Compound & Symmetry & System & Theory & Remark & Result \\
\hline
As₆CsNa₁₅Rb₂ & P31m & - & HSE & - & median energy of the optical transitions 3.143 eV \\
alpha-cristobalite O₂Si & - & neutral interstitial Si (Siᵢ), 24-atom cell & r²SCAN & - & median energy of the optical transitions 12.04 eV \\
rock-salt PbS & - & - & r²SCAN+rVV10 & - & median energy of the optical transitions 3.295 eV \\
Ge₃O₈Si & P4̄ & - & HSE & - & median energy of the optical transitions 13.62 eV; energy of mixing from SiO2 and GeO2 in the I-42d structure 7.960 meV/atom \\
SnTeO5 & C2/c & - & GGA-PBEsol & - & median energy of the optical transitions 6.506 eV \\
Si8P7N & Cm & - & HSE & - & median energy of the optical transitions 5.071 eV \\
CuLaS₃Sr & Cmcm & - & r²SCAN & - & median energy of the optical transitions 6.011 eV \\
HfZrSi2C4 & P3m1 & - & SCAN & - & median energy of the optical transitions 4.173 eV \\
AgLi₅O₄ & C2/m & - & evGW@r²SCAN & - & median energy of the optical transitions 8.714 eV \\
BiNa₃O₄ & I4/mmm & - & GGA-PBEsol & doubtful: it relaxed to a cell whose proportions differ from the given one's by over 8% & median energy of the optical transitions 4.592 eV \\
MgO₈Zn₇ & I4̄m2 & - & GGA-PBEsol & - & median energy of the optical transitions 6.766 eV \\
LaAgSeSO8 & P3m1 & - & ωB97X & - & median energy of the optical transitions 17.81 eV \\